DFT results

Compound, Symmetry, Case, Theory, Remark, ΔH_f [eV per atom]
ordered In₀.₈Al₀.₂P, Imm2, -, PET-OMat-S (machine-learned potential), -, -0.31
SrAlSi, P-6m2, -, BLYP, doubtful: it includes the strain energy of another functional's geometry, -0.45
CuCdSe₂, R3m, -, DFT-r2SCAN, -, -0.39
LuNiFeO4, R3m, -, DFT-PBE, -, -1.89
Au₂As₂S₃TeSe₂, Cm, -, DFT-r2SCAN, doubtful: it includes the strain energy of another functional's geometry, 0.05
YIn₂AlN₄, I4̄m2, -, DFT-PBE, doubtful: it includes the strain energy of another functional's geometry, -0.44
FePt2Ni, Cmmm, -, DFT-PBE, doubtful: it includes the strain energy of another functional's geometry, -0.17
In₄GeO₈, C2/m, -, DFT (LDA), -, -1.72
ordered Mg₀.₅Hg₀.₅Te, P3m1, -, DFT-PBEsol, -, -0.47
SnTi3O8, P-4, -, DFT-r2SCAN, doubtful: it includes the strain energy of another functional's geometry, -2.77
ordered RuGe₀.₅Si₀.₅, P2₁/m, -, MS2, doubtful: it includes the strain energy of another functional's geometry, -0.36
TiMoN₂, P4/mmm, -, RPBE, -, -0.94
AlGa₃B₄N₄As₄, P6̄m2, -, PBE+D3(BJ), -, 0.09
PdNiZnAg, Cm, -, DFT-PBE, -, -0.08
ordered FeSe₀.₅S₀.₅, Pmc2₁, -, DFT (LDA), -, -0.36
InCu₇O₄, C2/m, -, DFT-PBE, -, -0.41
HfTi₆N₇, I4/mmm, -, DFT-PBEsol, -, -1.94
ZnSi₂O₅, Cmcm, -, SevenNet-l3i5 (machine-learned potential), -, -2.20
ordered Hf₀.₅Zr₀.₅O₂, P2₁/m, -, DFT-PBEsol, -, -3.59
AlBN₂, P6̄m2, -, PBE+D3(BJ), doubtful, -0.42
TiWS₂Se₂, P3m1, -, r2SCAN+D3(BJ), -, -1.02
RuIr₃Si₈, Cmmm, -, DFT-PBEsol, -, -0.48
LiAgMgTe₂, C2/m, -, DFT-PBE, doubtful: it includes the strain energy of another functional's geometry, -0.33
CuZr, R3̄m, -, PET-OMat-S (machine-learned potential), -, 0.14
tungsten digermanide, I4/mmm, -, PBE+rVV10L, doubtful: it includes the strain energy of another functional's geometry, 0.04
WTiO₄, C2/m, -, DFT-PBE, -, -2.43
PtPdSi₂, Pmn2₁, -, PET-OMat-S (machine-learned potential), -, -0.61
ordered Na₀.₅Li₀.₅C, C2/c, -, PET-OMat-S (machine-learned potential), -, 0.08
aluminum niobate, Pbcn, -, DFT-PBEsol, -, -2.88
Ni₄TiGeO₈, F4̄3m, -, DFT-PBEsol, not the ground state, -1.40
Bi₂InSbTe₆, -, two-dimensional crystal, PBEsol+D3, doubtful: it includes the strain energy of another functional's geometry, -0.09
PdInSi, I4mm, -, PW91, -, -0.10